First-principles data

| crystal | symmetry | system | theory | result |
|---|---|---|---|---|
| ZnCaK2F6 | Fm-3m | - | PBEsol+D3 | calculated direct band gap 5.565 eV |
| Ca2AsPS6 | R3 | -1% biaxial strain in the (0001) plane | HSE12 | calculated direct band gap 3.888 eV |
| RbCsHOCl | P1 | - | GAM | calculated direct band gap 2.917 eV |
| TiGeO4 | Cmmm | +1.5% uniaxial strain along [001] | rMS-RPBEl | calculated direct band gap 1.482 eV |
| MgCaRb2F6 | Fm-3m | - | PBE0-1/3 | calculated direct band gap 10.95 eV |
| InAgI4 | I-4 | - | optB88-vdW | calculated direct band gap 2.039 eV |
| RbScO2 | I-42d | - | HSE | calculated direct band gap 4.989 eV |
| AlNaFr2F6 | Fm-3m | - | RS-DDH+SOC | calculated direct band gap 9.914 eV |
| InSr2NaI2Br4 | P1 | at 1 GPa | PBEsol+D3(BJ) | calculated direct band gap 3.232 eV |
| AlBNP | P3m1 | - | DD-PBE0 | calculated direct band gap 2.197 eV |
| PbCdTe2 | P3m1 | - | GLLB-SC | calculated direct band gap 1.629 eV |
| thortveitite-type In2Si2O7 | - | - | r2SCAN+D3(BJ) | calculated direct band gap 3.683 eV |
| VKCl6 | F-43m | - | HSE | calculated direct band gap 2.005 eV |
| CuLi5O4 | C2/m | -1% biaxial strain in the (100) plane | HSE | calculated direct band gap 3.179 eV; ΔE vs. the undeformed cell 1.038 meV per atom; average in-plane stress (tensile positive) -1.794 GPa |
| RbHO | Cmc21 | - | GW (G0W0@HSE06) | calculated direct band gap 6.746 eV |
| ordered AgGaSe0.5S0.5Te | C2 | +0.5% biaxial strain in the (001) plane | HSE | calculated direct band gap 1.399 eV; ΔE vs. the undeformed cell 0.309 meV per atom; average in-plane stress (tensile positive) 0.368 GPa |